First-principles data

C4 Nb2 Ta1 Ti1 (#99), neutral C-site vacancy (V$_{\mathrm{C}}$) (next to 5 Nb and 1 Ti), 32-atom cell, μ$_{i}$ = μ$_{i}$(pure element) / PET-OMAD-S (machine-learned potential) / defect formation enthalpy ΔH$_{f}$ 0.31 eV